| compound | space group | case | theory | remark | result |
|---|---|---|---|---|---|
| FeMn2Ni | P4/mmm | - | GGA-PBE | not the ground state | density of states within about 0.2 eV of the Fermi energy 1.412 states/eV per atom; average Fermi velocity 2.611 10⁵ m/s; spin polarization near EF 25.66 %; maximum local spin moment 0.813 Bohr magnetons |
| Pd2GeSi | P4/mmm, #123 | fixed Ni2GeSi cell | GGA-PBE | - | density of states within about 0.2 eV of the Fermi energy 0.384 states/eV per atom; average Fermi velocity 7.222 10⁵ m/s |
| Sr2N | R-3m | on the lattice of Ba2N | LDA (VWN) | - | density of states within about 0.2 eV of the Fermi energy 0.336 states/eV per atom; average Fermi velocity 4.805 10⁵ m/s |
| Fe5Pt2Ni3 | P4/mmm, #123 | - | GGA-PBEsol | - | density of states within about 0.2 eV of the Fermi energy 0.726 states/eV per atom; spin polarization near EF -48.01 %; maximum local spin moment 2.713 Bohr magnetons |
| SrSc2PbO6 | P4/mmm, #123 | at 2 GPa | GGA-PBE | - | density of states within about 0.2 eV of the Fermi energy 0.981 states/eV per atom |
| TiTaGe2Si2 | F222, #22 | strained +3% in shear between [010] and [001] | GGA-PBE | - | density of states within about 0.2 eV of the Fermi energy 0.290 states/eV per atom; energy relative to the unstrained structure 3.523 meV/atom; shear stress σs 2.442 GPa |
| InGaSe2Te | R3m, #160 | - | PBE+rVV10L | - | density of states within about 0.2 eV of the Fermi energy 0.270 states/eV per atom |
| Mg4Bi2Se | P4/mmm, #123 | - | r2SCAN+rVV10 | - | density of states within about 0.2 eV of the Fermi energy 0.351 states/eV per atom |
| Au2Ag3Pd3In2 | Pm, #6 | Pm ordering, 58% unlike pairs | GGA-PBEsol | - | density of states within about 0.2 eV of the Fermi energy 0.359 states/eV per atom; configurational energy relative to the ordered Pm structure containing 67% unlike pairs 5.700 meV/atom |
| rutile NbO2 | - | - | LAK | - | density of states within about 0.2 eV of the Fermi energy 0.483 states/eV per atom |
| L12 Ni3Ge | Pm-3m, #221 | - | GGA-PBE | doubtful | density of states within about 0.2 eV of the Fermi energy 0.496 states/eV per atom |
| MnFe2 | P-3m1, #164 | (10-10) plane strained biaxially by -1.5% | GGA-PBE | - | density of states within about 0.2 eV of the Fermi energy 1.186 states/eV per atom; average Fermi velocity 2.856 10⁵ m/s; spin polarization near EF 49.02 %; maximum local spin moment 2.079 Bohr magnetons; energy relative to the unstrained structure 6.765 meV/atom; average in-plane normal stress (+ tensile, − compressive) -6.298 GPa |
| LaIrGe | I41md, #109 | +0.8% strain applied along the [001] axis | GGA-PBEsol | - | density of states within about 0.2 eV of the Fermi energy 0.538 states/eV per atom; energy relative to the unstrained structure 0.664 meV/atom; uniaxial stress σ (positive in tension) 0.664 GPa |
| Ni2AuInBi | P3m1, #156 | - | WC | - | density of states within about 0.2 eV of the Fermi energy 0.379 states/eV per atom |
| CuHfTiBi3 | Pmm2, #25 | - | GGA-PBE | - | density of states within about 0.2 eV of the Fermi energy 0.703 states/eV per atom |
| ε-Ti2N | P42/mnm, #136 | - | DFT-LDA | - | density of states within about 0.2 eV of the Fermi energy 0.481 states/eV per atom |
| Nb2Ru4CuAl3 | Amm2, #38 | (010) plane strained biaxially by +1.6% | r²SCAN | - | density of states within about 0.2 eV of the Fermi energy 0.458 states/eV per atom; energy relative to the unstrained structure 6.996 meV/atom; average in-plane normal stress (+ tensile, − compressive) 4.861 GPa |
| PtNiSi2 | Pmn21, #31 | (010) plane strained biaxially by -1.2% | GGA-PBEsol | - | density of states within about 0.2 eV of the Fermi energy 0.283 states/eV per atom |
| La3Si2 | P4/mbm, #127 | (001)-plane biaxial strain: -2.4%, cell clamped out of plane | DFT-LDA | - | density of states within about 0.2 eV of the Fermi energy 1.083 states/eV per atom; energy relative to the unstrained structure 15.90 meV/atom; average in-plane normal stress (+ tensile, − compressive) -4.233 GPa |
| MnP-type PdGe | - | [001] axis strained by -2.25%, remaining dimensions unchanged | r2SCAN+rVV10 | doubtful: the k-mesh, or the interpolation on it, may be too coarse | density of states within about 0.2 eV of the Fermi energy 0.225 states/eV per atom |
| HfN | P63/mmc, #194 | +3.6% strain applied along the [0001] axis | r²SCAN | - | density of states within about 0.2 eV of the Fermi energy 0.290 states/eV per atom; energy relative to the unstrained structure 24.03 meV/atom; uniaxial stress σ (positive in tension) 18.04 GPa |
| Mg3Cd | Pm-3m | +1.6% uniaxial strain along [001] | SCAN | - | density of states within about 0.2 eV of the Fermi energy 0.389 states/eV per atom; average Fermi velocity 10.50 10⁵ m/s |
| HfTiVN3 | I4mm, #107 | (001) plane strained biaxially by -1.2% | GGA-PBEsol | - | density of states within about 0.2 eV of the Fermi energy 0.481 states/eV per atom; energy relative to the unstrained structure 6.499 meV/atom; average in-plane normal stress (+ tensile, − compressive) -9.184 GPa |
| FeCo4Ni3 | P-4m2 | - | GGA-PBEsol | doubtful | density of states within about 0.2 eV of the Fermi energy 1.706 states/eV per atom; spin polarization near EF -16.42 %; maximum local spin moment 1.766 Bohr magnetons |